First-principles data

We ran LDA on PtSBr2 [P21/m] (+2% biaxial strain in the (100) plane) and found that its strain energy per atom is 3.160 meV per atom and its mean biaxial stress (tension positive) is 1.113 GPa.

When trigonal AlBNP [P3m1, #156] (ε_biax = +1.5% in the (0001) plane, all other strains zero) is calculated with r²SCAN, the strain energy per atom is 7.160 meV per atom and the mean biaxial stress (tension positive) is 6.673 GPa.

We ran r2SCAN+rVV10 on monoclinic W2ZrS5Se [Cm, #8] (+0.75% biaxial strain parallel to (001)) and found that its strain energy per atom is 0.857 meV per atom and its mean biaxial stress (tension positive) is 0.894 GPa.

When MoNi2Al [P4/mmm] (+3% shear strain between [110] and [001]) is calculated with PET-OMat-S (machine-learned potential), the strain energy per atom is 5.050 meV per atom and the σ_shear is 4.282 GPa.

When Si4C3Ge [Pmm2] (+2% biaxial strain in the (001) plane) is calculated with MS-B86bl (remark: doubtful), the strain energy per atom is 9.217 meV per atom.

We ran r2SCAN+rVV10 on orthorhombic ordered In0.25Al0.75P0.75Sb0.25 [Pmm2, #25] (ε_biax = +3% in the (001) plane, all other strains zero) and found that its strain energy per atom is 21.30 meV per atom and its mean biaxial stress (tension positive) is 4.541 GPa.

When orthorhombic In2S [Cmcm, #63] (-3% biaxial strain parallel to (001)) is calculated with PET-OMat-S (machine-learned potential), the strain energy per atom is 12.40 meV per atom and the mean biaxial stress (tension positive) is -2.798 GPa.

When tetragonal Fr2AsOCl4F [I4mm, #107] (under uniaxial strain of -2.4% in the [001] direction) is calculated with GGA-PBEsol, the strain energy per atom is 0.889 meV per atom and the stress along the uniaxial loading direction (positive for tension) is -0.430 GPa.

We ran r²SCAN on trigonal NaKTeBr6 [P312, #149] (under uniaxial strain of +0.5% in the [11-20] direction) and found that its strain energy per atom is 0.028 meV per atom and its stress along the uniaxial loading direction (positive for tension) is 0.049 GPa.

We ran vdW-DF-cx on tetragonal Na2K2OSe [P4mm, #99] (ε_biax = +1.6% in the (100) plane, all other strains zero) and found that its strain energy per atom is 2.148 meV per atom and its mean biaxial stress (tension positive) is 0.981 GPa.

We ran r²SCAN on NaCuC2 [P4/mmm] (-2% biaxial strain in the (110) plane) and found that its strain energy per atom is 11.45 meV per atom and its mean biaxial stress (tension positive) is -5.658 GPa.

We ran r²SCAN on trigonal GaCu2ScO4 [P-3m1, #164] (+0.75% biaxial strain parallel to (0001)) and found that its strain energy per atom is 0.914 meV per atom and its mean biaxial stress (tension positive) is 1.968 GPa.

We ran GGA-PBEsol on CaB2SiO6 [R-3] (+2% biaxial strain in the (11-20) plane, other dimensions held) and found that its strain energy per atom is 7.788 meV per atom and its mean biaxial stress (tension positive) is 6.306 GPa.

We ran r²SCAN on AlN [Fm-3m] (-1.2% biaxial strain in the (001) plane) and found that its strain energy per atom is 3.940 meV per atom and its mean biaxial stress (tension positive) is -6.564 GPa.

We ran GGA-PBEsol on orthorhombic ordered InP0.25As0.25Sb0.5 [Pmm2, #25] (+0.5% biaxial strain parallel to (001)) and found that its strain energy per atom is 0.317 meV per atom and its mean biaxial stress (tension positive) is 0.331 GPa.

When V5Ru [Cmmm] (+0.75% biaxial strain in the (100) plane) is calculated with PET-OMAD-S (machine-learned potential), the strain energy per atom is 1.148 meV per atom and the mean biaxial stress (tension positive) is 1.881 GPa.

We ran PET-OMAD-S (machine-learned potential) on cubic Al2Sc6CN [Fm-3m, #225] (under uniaxial strain of -1.2% in the [111] direction) and found that its strain energy per atom is 1.499 meV per atom and its stress along the uniaxial loading direction (positive for tension) is -2.336 GPa.

When Mn3FeAl4 [P4/mmm] (+3% biaxial strain in the (110) plane, other dimensions held) is calculated with SevenNet-0 (machine-learned potential), the strain energy per atom is 18.93 meV per atom and the mean biaxial stress (tension positive) is 6.978 GPa.

When cubic ordered MgTe0.25Se0.75 [Pm-3m, #221] (-1% biaxial strain parallel to (111)) is calculated with mBEEF, the strain energy per atom is 2.021 meV per atom and the mean biaxial stress (tension positive) is -1.426 GPa.

We ran GGA-PBEsol on tetragonal B2NAs [P-4m2, #115] (under uniaxial strain of +0.8% in the [001] direction) and found that its strain energy per atom is 0.724 meV per atom and its stress along the uniaxial loading direction (positive for tension) is 3.206 GPa.

When tetragonal CuCaO2 [P4/mmm, #123] (under uniaxial strain of -2% in the [100] direction) is calculated with SevenNet-0 (machine-learned potential), the strain energy per atom is 2.978 meV per atom and the stress along the uniaxial loading direction (positive for tension) is -4.047 GPa.

We ran MACE-MPA-0 (machine-learned potential) on α-V2O5 [Pmmn, #59] (under +0.75% shear between [010] and [100]) (remark: doubtful: it relaxed to a cell whose proportions differ from the given one's by over 8%) and found that its strain energy per atom is 0.097 meV per atom and its σ_shear is 0.291 GPa.

We ran BEEF-vdW on monoclinic SbNO [Cc, #9] (+0.5% biaxial strain parallel to (001)) and found that its strain energy per atom is 0.037 meV per atom and its mean biaxial stress (tension positive) is 0.144 GPa.

When tetragonal Si3GeSn2 [I-4m2, #119] (+1% biaxial strain parallel to (001)) is calculated with GFN1-xTB (tight binding), the strain energy per atom is 1.319 meV per atom and the mean biaxial stress (tension positive) is 0.811 GPa.

We ran SG4 on HgTe [F-43m] (+2% uniaxial strain along [111]) and found that its strain energy per atom is 2.223 meV per atom and its stress along the uniaxial loading direction (positive for tension) is 1.063 GPa.

We ran rigid-ion Morse (force field) on rock salt ZnO (under uniaxial strain of -1% in the [111] direction) and found that its strain energy per atom is 0.861 meV per atom and its stress along the uniaxial loading direction (positive for tension) is -3.029 GPa.

We ran r²SCAN on monoclinic ordered K0.5Rb0.5TlO [Cm, #8] (-2.4% biaxial strain parallel to (010)) and found that its strain energy per atom is 4.606 meV per atom and its mean biaxial stress (tension positive) is -1.283 GPa.

We ran r²SCAN on perovskite LuLaO3 (uniaxially strained by +2% along [100], zero transverse strain) and found that its strain energy per atom is 4.801 meV per atom and its stress along the uniaxial loading direction (positive for tension) is 5.182 GPa.

When trigonal AlSc2N3 [P-3m1, #164] (-1% biaxial strain parallel to (0001)) is calculated with GGA-PBEsol, the strain energy per atom is 3.573 meV per atom and the mean biaxial stress (tension positive) is -5.600 GPa.

When geikielite (MgTiO3) [R-3] (-4.5% uniaxial strain along [0001], other dimensions held) is calculated with rigid-ion Morse (force field), the strain energy per atom is 19.28 meV per atom and the stress along the uniaxial loading direction (positive for tension) is -13.44 GPa.

We ran GGA-PBEsol on Cu2AlBS4 [I-4] (+1.6% biaxial strain in the (001) plane, other dimensions held) and found that its strain energy per atom is 5.577 meV per atom and its mean biaxial stress (tension positive) is 3.400 GPa.

When trigonal Ge2Sn4Se5Te [P3m1, #156] (-1.5% biaxial strain parallel to (11-20)) is calculated with SevenNet-l3i5 (machine-learned potential), the strain energy per atom is 2.448 meV per atom and the mean biaxial stress (tension positive) is -0.973 GPa.